1. HfTa$_{2}$Pt$_{2}$S$_{10}$ (hafnium tantalum platinum sulfide) (C2/m), (001) biaxial strain, ε = +3%: r2SCAN+D3(BJ) lattice constant a 13.44 Å, lattice constant b 3.584 Å, lattice constant c 12.88 Å, density 6.718 g/cm³, mean distance to the nearest neighbour 2.415 Å, shortest distance from Pt to its first shell of neighbours 2.373 Å
2. ordered PtSe$_{0.125}$S$_{0.875}$ (P1), uniaxial strain ∥ [010]: -0.8%: hybrid DFT (HSE06) volume 17.3 Å³ per atom
3. BaPtSi$_{3}$ (barium platinum silicide) (I4mm), biaxially strained by -4.5% in the (001) plane, cell otherwise fixed: DFT (r2SCAN) lowest optical phonon at the zone centre (negative if imaginary) 130.4 cm⁻¹
4. Pb$_{3}$GeSe$_{4}$ (I4/mmm): DFT (r2SCAN) density 7.531 g/cm³, mean distance to the nearest neighbour 2.964 Å, lattice constant a 6.066 Å, lattice constant c 12.11 Å, mean distance from the Ge site to its 6 nearest neighbours 2.975 Å
5. indium monosulfide (P-3m1): PBEsol+D3 shear modulus (Hill average) 19.78 GPa, Young's modulus (Hill average) 49.86 GPa, elastic constant C11 88.76 GPa, elastic constant C12 27.74 GPa, elastic constant C13 19.24 GPa
6. Ge4SeTe3 (Cm), -1.2% biaxial strain in the (001) plane: DFT (r2SCAN) energy relative to the unstrained cell 1.513 meV/atom, mean in-plane stress, positive in tension -0.678 GPa
7. Ba2PtCu (R3m): BEEF-vdW energy of formation -0.50 eV per atom
8. CoNiAg$_{2}$ intermetallic (P-6m2): TM density of states within about 0.2 eV of the Fermi level 0.766 states/eV per atom, spin polarisation near the Fermi level -50.75 %, largest spin moment on one atom 1.885 μB
9. PbLa$_{2}$Nb$_{2}$O$_{9}$ (lead lanthanum niobium oxide) (I4/mmm): LAK hole mass (harmonic mean over directions) 0.988 m_e
10. Rh$_{5}$Sn$_{3}$ intermetallic (Cmmm), (001) biaxial strain, ε = -2.4%: PET-MAD-S 1.6 (machine-learned potential) energy relative to the unstrained cell 12.76 meV/atom, mean in-plane stress, positive in tension -5.564 GPa
11. Ca2LaCuSe4 (Cmmm): PET-OMAD-S (machine-learned potential) lowest optical phonon at the zone centre (negative if imaginary) -76.81 cm⁻¹
12. SrZn$_{5}$ intermetallic (F-43m): PET-OMat-S (machine-learned potential) (remark: doubtful: the cell is unstable against strain in DFT) elastic constant C11 16.23 GPa, elastic constant C12 52.46 GPa, elastic constant C44 -9.02 GPa
13. orthorhombic perovskite yttrium scandate: SevenNet-0+D3(BJ) (machine-learned potential) volume 12.3 Å³ per atom
14. TaNb$_{2}$MoS$_{8}$ (tantalum niobium molybdenum sulfide) (Pmm2), at p = 1 GPa: DFT (LDA) density of states within about 0.4 eV of the Fermi level 0.584 states/eV per atom
15. IrCo5Ni (I4mm): PBEsol+DMFT largest lasting moment of a d shell in the paramagnet 0.921 μB, largest instantaneous moment of a d shell 1.656 μB, mass enhancement of the quasiparticles 2.182
16. Ti$_{4}$B$_{2}$SnPb (P2/m): DFT (r2SCAN) calculated band gap 0.00 eV
17. TiFe$_{4}$In intermetallic (F-43m), (111) biaxial strain, ε = +1.6%: DFT (LDA) (remark: doubtful) volume 12.5 Å³ per atom
18. Cd5SSeTe3 (#160): DFT-PBEsol energy of formation -0.43 eV per atom
19. P$_{8}$S$_{9}$ (R-3m): HSE06+D3(BJ) calculated band gap 0.69 eV
20. Au$_{2}$Ag$_{6}$P (gold silver phosphide) (Immm): DFT-PBEsol (remark: without LO-TO splitting) top optical phonon 167 cm⁻¹
21. Rb3RhH6 (Fm-3m), at 6 GPa: LMBJ mean electron mass 0.71 electron masses
22. Ni$_{3}$In$_{2}$Se$_{2}$ (nickel indium selenide) (R-3m): rev-vdW-DF2 volume 17.2 Å³ per atom
23. rock-salt neptunium monosulfide, (001) biaxial strain, ε = +0.8%: hybrid DFT (HSE06) (remark: doubtful: the cells may be in different spin or electronic states, so their differences needn't come from the stated change) net moment 2.19 μB per atom
24. YGa$_{12}$ intermetallic (Fm-3m): OFR2 density of states within about 0.4 eV of the Fermi level 0.187 states/eV per atom